Simulation summary

crystal  space group  method  remark  E_form [eV per atom]
trigonal BaFe₂Si₂O₈  P3̄c1  PBE+U  -  -2.73
triclinic NiNb₂O₆  P1̄  DFT (r2SCAN)  doubtful: it includes the strain energy of another functional's geometry  -2.47
tetragonal TlGaSeTe  P4mm  MACE-MPA-0 (machine-learned potential)  -  -0.10
orthorhombic MgAg₂NiF₇  Imma  PBE+U  -  -2.29
NbRu2Co3  P3m1  DFT-PBEsol  -  0.19
trigonal Cd₂Sn₂S₃Te  P3m1  PBE+D3(BJ)  -  -0.40
cubic Ti₄Co₃Ni₅Sn₄  P4̄3m  DFT-PBE  -  -0.38
rhombohedral LaScB₂Se₆  R3̄  MACE-MPA-0 (machine-learned potential)  -  -0.88
Fe6CoPt  P4/mmm  DFT-PBEsol  -  -0.03
monoclinic InSbS₃  C2/m  DFT (LDA)  -  -0.47
MgCd4SSe4  Imm2  DFT-PBEsol  -  -0.71
cubic KYSn₂O₆  Fm3̄m  SCAN  -  -2.20
Ta3Zr3Sb2  Pmm2  PET-OMat-S (machine-learned potential)  -  -0.20
tetragonal ordered Sn₀.₅Ge₀.₅O  P4/nmm  DFT (LDA)  doubtful: it includes the strain energy of another functional's geometry  -1.40
Ag3Cu2NiSn2  R3m  DFT (r2SCAN)  doubtful: it includes the strain energy of another functional's geometry  0.17
tetragonal NaAgPdH₄  P4₂/mmc  DFT-PBE  -  -0.02